First-principles data

compound; space group; method; magnetic moment [μ_B/atom]
Nb5Pt3; C2; r2SCAN; 0.00
LiSbF₆; R3̄, #148; r²SCAN+rVV10; 0.00
TiBF; Cmcm, #63; r²SCAN+rVV10; 0.00
CsI₃Br₃; P1, #1; r²SCAN+rVV10; 0.00